Relaxed structures from a DFT study of the In vacancy at the P core of the perfect 60° dislocation in InP (F-43m)

They can include metastable forms and reference structures, such as a clean host or a free molecule. Learned potentials proposed many of the starting structures, and made any amorphous part.

The defect in the dipole's cell (In287P288, charge +2, net moment 1 μB), relaxed in r2SCAN:
575
Lattice="19.6787 -20.5315 -0.9592 23.5939 20.5315 0.4259 0 0 16.707" pbc="T T T"
P 25.773 -0.48 -0.315
P 16.741 -3.885 0.028
P 23.947 -3.856 -0.035
In 19.093 -2.988 -0.048
In 26.361 -2.999 -0.034
P 21.721 -7.262 0.136
In 24.129 -6.419 0.107
P 31.58 -3.587 0.101
P 21.522 -17.539 0.18
In 16.815 -16.693 0.245
In 23.977 -16.671 0.165
P 24.139 -14.104 0.21
In 26.584 -13.277 0.233
In 19.347 -13.242 0.243
P 26.647 -10.691 0.202
In 21.784 -9.824 0.2
In 29.083 -9.83 0.24
P 29.096 -7.216 0.156
In 16.92 -6.442 0.208
In 31.522 -6.244 0.205
P 16.958 -14.139 0.314
P 19.383 -10.682 0.252
In 14.63 -9.881 0.34
P 14.564 -7.345 0.308
In 34.209 -2.904 0.403
P 12.243 -10.705 0.511
In 9.841 -6.551 0.632
P 42.165 -0.476 0.554
In 37.482 0.428 0.595
P 7.433 -7.306 0.734
In 11.983 -2.948 0.664
P 35.01 -0.427 0.679
P 38.009 2.95 0.749
P 9.741 -4.043 0.767
In 5.348 -2.943 0.836
In 8.629 0.262 0.855
In 33.457 4.059 0.926
In 35.859 7.305 0.867
P 6.087 -0.468 1.006
P 33.446 6.567 0.983
In 1.348 0.456 1.063
P 31.1 3.173 1.06
In 31.031 10.702 1.081
P 9.219 2.807 1.15
In 28.674 7.355 1.162
P 28.635 9.882 1.187
In 11.787 3.483 1.335
P 11.799 6.149 1.273
P 26.326 6.419 1.3
In 14.194 7.17 1.347
P 14.211 9.785 1.275
P 21.492 9.808 1.34
In 16.646 10.651 1.334
In 23.891 10.687 1.294
P 16.726 13.235 1.328
P 23.953 13.242 1.323
In 26.345 14.144 1.26
P 26.539 16.695 1.339
In 26.464 3.874 1.361
P 19.131 6.389 1.403
In 21.537 7.251 1.376
In 19.173 14.08 1.358
P 19.405 16.644 1.419
In 21.864 17.537 1.413
P 14.945 -0.425 1.451
P 16.911 2.958 1.529
P 24.122 2.951 1.486
In 19.316 3.839 1.515
P 29.329 -0.432 1.731
In 17.355 0.432 1.665
In 24.544 0.42 1.743
P 22.173 -0.469 1.775
In 22.682 -2.998 2.029
In 31.432 0.851 2.026
P 20.292 -3.853 2.071
P 27.689 -3.82 2.09
In 15.532 -3.048 2.074
In 30.13 -2.908 2.131
P 25.381 -7.257 2.208
In 20.499 -6.409 2.217
In 27.806 -6.399 2.226
P 17.945 -17.58 2.322
In 20.358 -16.661 2.272
P 20.525 -14.101 2.327
In 22.941 -13.238 2.296
P 30.288 -10.778 2.332
P 22.995 -10.673 2.289
In 18.192 -9.827 2.346
In 25.418 -9.831 2.28
P 18.114 -7.272 2.303
P 32.733 -7.189 2.315
In 15.811 -13.244 2.407
P 15.81 -10.702 2.435
P 13.338 -4.165 2.428
In 13.429 -6.667 2.459
In 35.204 -6.405 2.453
P 35.394 -3.826 2.497
In 37.911 -3.002 2.549
In 11.04 -9.911 2.617
In 41.029 0.421 2.643
P 11.022 -7.395 2.686
P 38.576 -0.496 2.674
In 6.265 -6.466 2.834
In 34.063 0.673 2.809
In 36.957 3.918 2.849
P 6.286 -3.93 2.943
In 8.653 -3.18 2.883
P 11.608 -1.204 2.861
P 37.017 6.447 2.939
P 34.567 3.156 2.991
P 9.49 -0.746 3.07
P 2.508 -0.437 3.138
In 4.997 0.444 3.12
In 32.263 7.366 3.087
P 5.495 2.979 3.208
In 8.006 3.746 3.229
In 29.925 4.038 3.161
P 29.874 6.547 3.237
P 32.217 9.88 3.153
P 8.115 6.335 3.276
In 10.579 7.125 3.343
In 13.008 10.718 3.345
In 27.444 10.71 3.287
P 27.467 13.247 3.342
In 25.122 7.269 3.392
P 17.866 9.795 3.429
P 25.068 9.817 3.376
In 20.288 10.658 3.43
P 20.367 13.222 3.442
In 22.785 14.106 3.421
In 25.446 17.585 3.449
P 13.128 2.837 3.506
P 27.655 2.998 3.455
P 15.457 6.347 3.459
P 22.742 6.383 3.467
In 17.885 7.223 3.483
P 23.023 16.664 3.49
In 13.569 0.316 3.555
P 20.533 2.957 3.621
In 15.578 3.772 3.574
In 22.917 3.831 3.565
P 18.518 -0.463 3.828
In 20.914 0.417 3.824
In 28.087 0.488 3.782
P 25.768 -0.485 3.863
P 23.94 -3.857 4.144
In 19.072 -2.98 4.143
In 26.356 -3.005 4.144
P 16.714 -3.851 4.227
In 23.976 -16.66 4.333
P 21.716 -7.26 4.314
P 29.098 -7.22 4.33
In 24.126 -6.42 4.285
P 31.581 -3.588 4.279
P 21.523 -17.535 4.353
In 16.814 -16.691 4.418
P 24.142 -14.096 4.382
In 26.59 -13.277 4.395
In 19.347 -13.243 4.423
P 19.38 -10.682 4.432
P 26.649 -10.691 4.373
In 21.782 -9.823 4.376
In 29.086 -9.836 4.405
In 16.912 -6.412 4.387
In 31.523 -6.245 4.379
In 12.063 -3.251 4.423
P 16.956 -14.136 4.485
In 14.642 -9.909 4.56
P 14.587 -7.382 4.576
In 34.211 -2.904 4.579
P 12.245 -10.718 4.683
P 42.158 -0.472 4.721
In 9.822 -6.606 4.791
In 37.484 0.429 4.77
P 7.413 -7.333 4.903
P 9.766 -4.098 4.924
P 35.013 -0.426 4.856
P 38.009 2.952 4.924
In 35.859 7.293 5.044
In 5.354 -2.938 5.071
In 33.455 4.052 5.102
P 6.155 -0.462 5.215
In 1.337 0.461 5.213
P 31.099 3.165 5.234
P 33.445 6.559 5.159
In 8.707 0.353 5.27
In 28.667 7.343 5.34
In 31.018 10.677 5.259
P 9.238 2.88 5.356
P 28.622 9.869 5.364
In 26.344 14.144 5.446
In 26.46 3.867 5.538
P 11.787 6.246 5.48
P 26.318 6.411 5.477
In 14.204 7.205 5.53
P 14.215 9.812 5.453
P 21.49 9.802 5.517
In 16.653 10.664 5.511
In 23.888 10.683 5.472
P 16.73 13.245 5.504
P 23.952 13.241 5.503
In 19.176 14.086 5.532
P 26.544 16.697 5.537
In 11.787 3.628 5.561
P 19.122 6.377 5.58
In 21.53 7.242 5.553
P 19.405 16.649 5.591
In 21.862 17.541 5.579
P 16.861 2.948 5.688
P 24.118 2.946 5.664
In 19.279 3.818 5.686
P 14.825 -0.524 5.804
P 22.157 -0.472 5.942
P 29.325 -0.438 5.907
In 17.226 0.402 5.872
In 24.53 0.415 5.914
In 22.673 -2.998 6.208
In 31.431 0.842 6.198
P 20.284 -3.851 6.252
P 27.684 -3.827 6.268
In 15.489 -3.007 6.294
In 30.126 -2.914 6.307
In 20.358 -16.659 6.449
P 25.377 -7.26 6.386
In 20.495 -6.406 6.398
In 27.805 -6.407 6.404
P 17.942 -17.571 6.501
P 20.524 -14.098 6.508
In 22.942 -13.237 6.474
P 22.992 -10.671 6.468
P 30.286 -10.741 6.519
In 18.193 -9.818 6.525
In 25.418 -9.836 6.457
P 18.11 -7.262 6.48
P 32.736 -7.178 6.493
In 15.817 -13.27 6.594
P 15.828 -10.735 6.634
In 13.355 -6.525 6.634
In 35.208 -6.398 6.63
P 13.204 -3.99 6.568
P 35.398 -3.82 6.675
In 37.916 -2.997 6.726
In 11.047 -9.925 6.788
In 41.033 0.428 6.818
P 11.003 -7.41 6.857
P 38.58 -0.49 6.851
In 6.287 -6.453 7.012
In 34.062 0.669 6.986
In 36.955 3.912 7.027
P 6.394 -3.912 7.129
In 8.795 -3.172 7.083
P 37.016 6.44 7.118
P 34.564 3.152 7.169
P 2.467 -0.435 7.294
In 4.93 0.466 7.262
In 29.926 4.03 7.337
In 32.262 7.358 7.263
P 32.219 9.872 7.328
P 5.483 2.991 7.379
In 7.983 3.793 7.428
P 29.873 6.54 7.413
P 9.644 -0.753 7.458
P 8.109 6.37 7.455
In 10.566 7.181 7.547
In 13.012 10.733 7.527
In 27.447 10.716 7.464
P 27.484 13.257 7.52
P 27.655 2.993 7.631
P 15.459 6.365 7.638
P 22.742 6.384 7.644
In 25.122 7.27 7.568
P 17.866 9.801 7.605
P 25.071 9.82 7.553
In 20.288 10.659 7.606
P 20.363 13.223 7.618
In 22.778 14.104 7.597
In 25.412 17.585 7.623
P 13.142 2.83 7.683
In 15.569 3.792 7.745
In 22.907 3.831 7.738
In 17.888 7.231 7.659
P 23 16.661 7.663
P 20.522 2.958 7.79
P 18.512 -0.456 8.001
P 25.76 -0.489 8.035
In 13.669 0.304 7.964
In 20.906 0.417 7.993
In 28.081 0.482 7.956
P 23.929 -3.858 8.324
In 19.047 -2.975 8.315
In 26.348 -3.008 8.32
P 16.692 -3.859 8.41
P 21.523 -17.537 8.528
In 23.974 -16.662 8.516
P 21.706 -7.256 8.498
P 29.099 -7.217 8.512
In 24.119 -6.42 8.464
P 31.582 -3.588 8.455
In 16.814 -16.686 8.604
P 24.143 -14.098 8.56
In 26.588 -13.273 8.585
In 19.343 -13.232 8.603
P 19.371 -10.668 8.62
P 26.65 -10.689 8.555
In 21.777 -9.819 8.557
In 29.086 -9.831 8.6
In 16.9 -6.412 8.566
In 31.524 -6.244 8.561
P 16.954 -14.129 8.684
In 14.63 -9.887 8.717
P 14.561 -7.356 8.705
P 11.499 -0.853 8.703
In 12.108 -3.333 8.758
In 34.211 -2.903 8.757
P 12.242 -10.719 8.863
P 42.159 -0.474 8.896
In 37.486 0.431 8.948
In 9.809 -6.667 8.977
P 35.013 -0.426 9.034
P 7.395 -7.36 9.084
P 9.786 -4.175 9.134
P 38.009 2.955 9.105
In 5.328 -2.952 9.215
In 35.86 7.293 9.222
In 33.456 4.052 9.28
P 33.445 6.559 9.336
P 5.977 -0.447 9.38
In 8.436 0.395 9.412
In 1.337 0.461 9.395
P 31.1 3.167 9.414
In 31.01 10.655 9.433
P 9.193 2.878 9.527
In 28.663 7.333 9.515
P 28.614 9.857 9.54
P 14.213 9.814 9.633
In 23.889 10.683 9.649
In 26.339 14.14 9.619
In 11.759 3.617 9.706
In 26.457 3.862 9.712
P 11.777 6.243 9.658
P 26.314 6.405 9.653
In 14.196 7.207 9.708
In 21.535 7.247 9.731
P 21.491 9.805 9.694
In 16.652 10.665 9.688
P 16.729 13.246 9.682
P 23.948 13.24 9.677
In 19.175 14.086 9.711
P 26.523 16.693 9.698
P 24.115 2.942 9.835
P 19.127 6.387 9.756
P 19.403 16.648 9.77
In 21.859 17.54 9.762
P 16.871 2.959 9.856
In 19.285 3.831 9.859
P 22.146 -0.471 10.118
P 29.33 -0.435 10.079
In 17.309 0.422 10.087
In 24.523 0.41 10.088
P 14.945 -0.501 10.166
P 20.255 -3.843 10.435
P 27.688 -3.823 10.44
In 22.653 -2.999 10.386
In 31.435 0.844 10.374
In 15.528 -3.006 10.509
In 30.129 -2.911 10.483
In 20.36 -16.663 10.625
P 22.996 -10.674 10.64
In 25.419 -9.833 10.635
P 25.381 -7.259 10.559
In 20.476 -6.399 10.578
In 27.806 -6.401 10.581
P 17.948 -17.583 10.676
P 20.527 -14.103 10.678
In 22.943 -13.24 10.65
P 30.287 -10.766 10.707
In 18.175 -9.797 10.711
P 18.08 -7.236 10.68
P 32.734 -7.186 10.673
In 15.805 -13.222 10.779
P 15.795 -10.674 10.829
In 13.399 -6.612 10.839
In 35.205 -6.404 10.809
P 13.309 -4.109 10.822
P 35.394 -3.825 10.852
In 37.911 -3.001 10.904
In 11.044 -9.933 10.974
P 11.018 -7.424 11.043
P 38.578 -0.495 11.028
In 41.032 0.42 10.994
In 6.265 -6.472 11.187
In 8.696 -3.201 11.214
In 34.066 0.673 11.165
In 36.957 3.921 11.207
P 6.314 -3.935 11.292
P 11.508 -0.97 11.327
P 34.566 3.158 11.349
P 37.016 6.452 11.301
In 32.262 7.357 11.442
P 9.359 -0.719 11.512
P 2.443 -0.434 11.491
In 4.896 0.471 11.495
In 29.925 4.033 11.514
P 32.216 9.87 11.507
P 5.474 2.991 11.567
In 7.98 3.777 11.619
P 8.107 6.358 11.644
P 29.872 6.542 11.59
In 27.444 10.708 11.642
In 10.571 7.142 11.745
In 25.124 7.269 11.746
P 25.068 9.817 11.731
In 13.009 10.721 11.711
P 27.466 13.245 11.696
P 27.655 2.996 11.807
P 15.464 6.373 11.814
P 22.744 6.385 11.822
In 17.893 7.237 11.835
P 17.868 9.806 11.783
In 20.29 10.662 11.783
P 20.365 13.225 11.796
In 22.782 14.105 11.776
P 23.006 16.662 11.842
In 25.424 17.582 11.806
P 13.141 2.902 11.863
In 15.595 3.806 11.917
In 22.919 3.833 11.912
P 20.535 2.96 11.961
In 28.088 0.485 12.128
P 25.769 -0.486 12.204
P 18.539 -0.449 12.219
In 13.541 0.397 12.165
In 20.931 0.423 12.19
P 23.94 -3.86 12.487
In 19.047 -2.971 12.521
In 26.355 -3.005 12.491
In 24.125 -6.422 12.634
P 31.582 -3.587 12.633
P 21.518 -17.537 12.709
In 23.971 -16.661 12.703
P 24.138 -14.097 12.74
P 26.647 -10.687 12.732
In 21.783 -9.825 12.726
P 21.716 -7.263 12.659
P 29.098 -7.215 12.688
In 31.523 -6.244 12.737
P 16.667 -3.799 12.673
In 16.816 -16.694 12.771
P 16.96 -14.139 12.839
In 26.582 -13.271 12.764
In 19.349 -13.243 12.773
P 19.381 -10.682 12.777
In 29.084 -9.829 12.774
In 16.876 -6.367 12.775
In 12.021 -3.12 12.793
In 14.618 -9.824 12.944
In 34.212 -2.903 12.935
P 14.528 -7.278 12.996
P 12.245 -10.702 13.055
In 9.826 -6.595 13.133
P 42.145 -0.477 13.081
In 37.489 0.428 13.126
P 35.016 -0.427 13.211
P 7.419 -7.329 13.254
P 9.774 -4.095 13.274
P 38.01 2.952 13.28
In 5.341 -2.942 13.413
In 35.863 7.308 13.407
In 33.458 4.061 13.46
P 33.449 6.569 13.517
P 6.045 -0.455 13.553
In 1.317 0.462 13.588
P 31.1 3.176 13.592
In 31.024 10.682 13.611
In 8.572 0.305 13.747
P 9.195 2.842 13.715
In 28.672 7.348 13.693
P 28.628 9.873 13.718
P 26.324 6.416 13.83
P 14.211 9.791 13.814
In 23.891 10.686 13.827
In 26.344 14.142 13.802
In 11.752 3.529 13.918
In 26.465 3.872 13.89
P 11.79 6.182 13.87
P 19.131 6.392 13.933
In 14.198 7.176 13.898
In 21.539 7.252 13.908
P 21.492 9.808 13.871
In 16.646 10.654 13.868
P 16.725 13.237 13.86
P 23.952 13.242 13.857
In 19.171 14.081 13.888
P 19.399 16.644 13.947
P 26.535 16.693 13.884
In 21.855 17.536 13.938
P 16.903 2.975 14.023
P 24.124 2.951 14.013
In 19.317 3.84 14.033
P 22.192 -0.471 14.29
P 29.327 -0.431 14.258
In 24.557 0.422 14.264
In 17.318 0.456 14.279
P 14.851 -0.353 14.476
In 31.432 0.85 14.548
P 20.306 -3.86 14.594
P 27.687 -3.82 14.617
In 22.691 -2.999 14.556
P 25.379 -7.258 14.736
In 20.504 -6.414 14.746
In 15.421 -2.938 14.748
In 30.128 -2.907 14.659
In 20.358 -16.664 14.806
In 22.941 -13.239 14.831
P 22.994 -10.673 14.818
In 25.417 -9.833 14.813
P 18.119 -7.268 14.822
P 32.734 -7.187 14.849
In 27.804 -6.4 14.757
P 17.943 -17.579 14.853
P 20.526 -14.104 14.857
In 15.816 -13.264 14.939
P 30.285 -10.76 14.877
In 18.199 -9.823 14.872
P 15.83 -10.726 14.972
In 35.205 -6.404 14.986
P 35.396 -3.825 15.03
In 13.301 -6.313 15.057
P 13.067 -3.722 15.081
In 37.914 -3.002 15.083
In 11.059 -9.871 15.152
P 11.005 -7.348 15.225
P 38.579 -0.495 15.209
In 41.032 0.421 15.182
In 34.061 0.671 15.338
In 6.303 -6.431 15.362
In 8.786 -3.024 15.377
In 36.956 3.914 15.382
P 6.417 -3.897 15.46
P 34.565 3.154 15.524
P 37.018 6.443 15.475
P 9.866 -0.751 15.61
In 32.271 7.384 15.62
P 2.455 -0.437 15.663
In 4.921 0.45 15.653
P 5.484 2.98 15.741
In 29.929 4.047 15.693
P 32.234 9.902 15.685
In 7.991 3.782 15.794
P 8.105 6.361 15.817
P 29.883 6.557 15.768
In 27.457 10.726 15.819
In 10.567 7.153 15.912
In 25.131 7.278 15.923
P 25.08 9.828 15.908
In 13.009 10.721 15.883
P 27.5 13.266 15.873
P 27.66 3.004 15.985
P 15.446 6.29 15.994
P 22.751 6.392 15.998
In 17.87 7.201 16.013
P 17.856 9.778 15.959
In 20.278 10.648 15.96
P 20.358 13.214 15.973
In 22.774 14.1 15.952
P 22.999 16.658 16.018
In 25.413 17.582 15.978
P 13.278 2.489 16.081
P 20.542 2.964 16.145
In 15.613 3.699 16.114
In 22.924 3.841 16.091
P 18.604 -0.464 16.347
P 13.652 0.169 16.305
In 20.977 0.429 16.348
In 28.092 0.493 16.312
